DFT results

Within r²SCAN+rVV10, YScO3 (001)/Cu3NbSe4 (110) is found to have a work of separation (WoS) of 0.97 J/m2, a shortest interatomic distance across the interface of 1.89 Å and a dipole-induced potential shift at the interface of -0.29 eV.

Within HSE06+SOC, AlSb/Al0.6875Ga0.3125Sb on GaSb(001) is found to have an E_c(Al0.6875Ga0.3125Sb) - E_c(AlSb) of 0.024 eV, an E_v(AlSb) - E_v(Al0.6875Ga0.3125Sb) of -0.144 eV, a calculated energy gap of AlSb of 1.456 eV and a calculated energy gap of Al0.6875Ga0.3125Sb of 1.335 eV.

Cu2MgSiS4 (010) covered by Ta4AlC3 (0001) was studied in r²SCAN+rVV10 with HSE06 band edges (remark: this method failed a lab check: a barrier's change between two metals on one substrate), where its n-type barrier height equals 1.45 eV and its p-type barrier height equals 1.66 eV.

Within r²SCAN with HSE06 band edges, a film of BaSi6 on Si (100), with Ga segregated at the interface (remark: this method failed its lab check) is found to have an n-type barrier height of 0.61 eV and a p-type barrier height of 0.51 eV.

Hg0.5Zn0.3125Mg0.1875Te/Zn0.1875Cd0.0625Mg0.75Te on CdTe(001) was studied in HSE06+SOC, where its E_c(Zn0.1875Cd0.0625Mg0.75Te) - E_c(Hg0.5Zn0.3125Mg0.1875Te) equals 1.077 eV, its E_v(Hg0.5Zn0.3125Mg0.1875Te) - E_v(Zn0.1875Cd0.0625Mg0.75Te) equals 0.661 eV, its calculated energy gap of Hg0.5Zn0.3125Mg0.1875Te equals 0.722 eV and its calculated energy gap of Zn0.1875Cd0.0625Mg0.75Te equals 2.460 eV.

Within r²SCAN+rVV10, Pnma Cr3C(010) on P63/mmc MoTe2(0001) (remark: this method failed a lab check: work of separation) is found to have a work of separation (WoS) of 1.74 J/m2.

Fm-3m LaSb(100) on Pmc21 InGaN2(010) [wurtzite (10-10)] was studied in r²SCAN+rVV10 with HSE06 band edges (remark: this method failed a lab check: a barrier's change between two metals on one substrate), where its n-type barrier height equals 0.18 eV and its p-type barrier height equals 1.41 eV.

LaMg2 (100)/InP (110) was studied in r²SCAN+rVV10, where its shortest interatomic distance across the interface equals 2.58 Å and its dipole-induced potential shift at the interface equals -1.54 eV.

a film of Ni2In on InGaAs2 (001) was studied in r²SCAN with HSE06 band edges (remark: this method failed its lab check), where its n-type barrier height equals -0.02 eV and its p-type barrier height equals 0.54 eV.

R-3c Al2O3(01-12) on C2/m MnPS3(001) was studied in r²SCAN+rVV10, where its work of separation (WoS) equals 0.33 J/m2, its shortest interatomic distance across the interface equals 2.97 Å and its dipole-induced potential shift at the interface equals 0.23 eV.

Within r²SCAN+rVV10, SrMg (111)/Al4C3 (0001) is found to have a shortest interatomic distance across the interface of 2.29 Å and a dipole-induced potential shift at the interface of -0.23 eV.

a PtO2 (010)/AlSb (110) junction was studied in r²SCAN+rVV10 with HSE06 band edges, where its E_v(PtO2) - E_v(AlSb) equals -0.73 eV and its E_c(PtO2) - E_c(AlSb) equals -0.17 eV.

Within HSE06 hybrid DFT, F-43m CdSe(110) on F-43m GaSb(110) is found to have an E_v(CdSe) - E_v(GaSb) of -1.48 eV.

P-4m2 HgCdTe2(100) [zincblende (110)] on P63mc CuI(10-10) was studied in r²SCAN+rVV10, where its work of separation (WoS) equals 0.11 J/m2, its shortest interatomic distance across the interface equals 2.58 Å and its dipole-induced potential shift at the interface equals -0.41 eV.

a film of Sc3In on Ga2AsP (110) was studied in r2SCAN meta-GGA, where its interface energy per unit area equals -1.18 J/m2.

Within r²SCAN with HSE06 band edges, a film of V3Ir on AlGaN2 (0001) (remark: this method failed its lab check) is found to have an n-type barrier height of 0.73 eV and a p-type barrier height of 3.45 eV.

Pt (111) on top of tetragonal zirconia-type ZrO2 (001) was studied in r²SCAN+rVV10, where its separation between the metal and substrate slabs equals 1.98 Å.

Within r²SCAN+rVV10, a bilayer with WSTe on top of W0.5Mo0.5S2 is found to have an areal binding energy of 18.24 meV Å⁻², a separation between the two sheets of 3.70 Å and an interface dipole (ID) of -0.112 eV.

Within r²SCAN+rVV10 with HSE06 band edges, Mg4Nb2O9 (0001) covered by LaPd3 (111) (remark: this method failed a lab check: a barrier's change between two metals on one substrate) is found to have an n-type barrier height of 0.90 eV and a p-type barrier height of 4.34 eV.

1L MoS2 in contact with NiSi2 (110) was studied in r²SCAN+rVV10, where its energy per unit area to separate the interface into unrelaxed slabs equals 0.373 J/m2, its sheet-to-surface distance equals 3.253 Å, its WF of the contact equals 4.943 eV and its vacuum level (VL) shift due to the added sheet equals -0.002 eV.

the junction between PbSnO3 and SrZrO3 on PbSnO3(001) was studied in a dielectric-dependent hybrid+SOC (remark: this method failed a lab check: barrier for electrons), where its E_c(SrZrO3) - E_c(PbSnO3) equals 1.866 eV.

Zr3Sr on amorphous Al2O3 was studied in r²SCAN with HSE06 band edges (remark: a learned potential made the glass; doubtful), where its p-type barrier height equals 5.076 eV.

a film of ZrRh3 on β-Ga2O3 (100) was studied in r2SCAN meta-GGA, where its interface energy per unit area equals -0.27 J/m2.

a BaCu4S3 (010)/Si (111) junction was studied in r²SCAN+rVV10 with HSE06 band edges, where its E_v(BaCu4S3) - E_v(Si) equals 0.10 eV and its E_c(BaCu4S3) - E_c(Si) equals -0.15 eV.

NdSe (100)/triclinic HfZrO4 (101) [baddeleyite (-101)] was studied in r²SCAN+rVV10 (remark: this method failed a lab check: work of separation), where its work of separation (WoS) equals 1.14 J/m2.

an Ag3AsS3 (11-20)/hexagonal BN (0001) junction was studied in r²SCAN+rVV10 with HSE06 band edges, where its E_v(Ag3AsS3) - E_v(BN) equals 1.52 eV and its E_c(Ag3AsS3) - E_c(BN) equals -2.22 eV.

TiAl on 3C-SiC(110) was studied in r2SCAN meta-GGA, where its interface energy per unit area equals 1.88 J/m2.

Within r²SCAN+rVV10, Ti (0001)/BaCu2O2 (100) is found to have a shortest interatomic distance across the interface of 1.91 Å and a dipole-induced potential shift at the interface of 2.58 eV.

Within r²SCAN with HSE06 band edges, a film of Ti2AlN on α-Ga2O3 (0001) (remark: this method failed its lab check) is found to have an n-type barrier height of -0.49 eV and a p-type barrier height of 5.12 eV.

Within r²SCAN+rVV10, Sb (0001)/AuI (001) is found to have a shortest interatomic distance across the interface of 3.70 Å and a dipole-induced potential shift at the interface of 0.09 eV.

Cr (100)/Ti3AlC (100) was studied in r²SCAN+rVV10, where its work of separation (WoS) equals 4.75 J/m2, its shortest interatomic distance across the interface equals 2.00 Å and its contact potential equals -0.53 eV.

Within HSE06+SOC, the junction between Al0.0625Ga0.9375P0.1875Sb0.8125 and MgSe on AlP0.25Sb0.75(110) is found to have an E_v(Al0.0625Ga0.9375P0.1875Sb0.8125) - E_v(MgSe) of 2.471 eV, a calculated energy gap of Al0.0625Ga0.9375P0.1875Sb0.8125 of 0.787 eV and a calculated energy gap of MgSe of 3.433 eV.